crystal; case; method; remark; result
otherwise bare Ge(001)-(2×1); "reaction SbH2* → SbH* + H* (decomposition of an adsorbed fragment; the group's H moves to a surface Ge atom that is bonded to its site, and its Sb atom bonds to a surface Ge atom that is bonded to its site) at neighbouring atoms of two dimers in one row (Ge-SbH2 and Ge-H), periodic surface cell, 2.56 nm²"; HSE06-D3(BJ)//r2SCAN+rVV10; not checked against measurements; reaction energy (to the product, at the best site found) -0.48 eV
reaction Rh(acac)(cod)* → Rh(acac)* + cod* on Rh(100); acac: acetylacetonate, cod: 1,5-cyclooctadiene; RPBE//rev-vdW-DF2; this method puts whole depositions too far uphill; reaction energy (each species adsorbed separately) 0.25 eV
reaction Al(N(CH3)2)2(dmap)* → Al(N(CH3)2)2* + dmap* on Al-terminated NiAl(100); dmap: 1-dimethylamino-2-propoxide; optB88-vdW//rev-vdW-DF2; this method puts whole depositions too far uphill; reaction energy (each species adsorbed separately) -0.23 eV
H-terminated Si0.5Ge0.5(100)-(2×1) with one H per dimer atom; etch step (*Ge)2(*SiH)Ge• + HF(g) → (*Ge)2(*SiH)GeF + H(g) (the dangling bond taking F from HF), supercell cross-section 1.22 nm²; RPBE//r2SCAN+rVV10; "not checked against measurements; one random arrangement of the alloy"; reaction energy (from the separated reactants to the separated products) 1.27 eV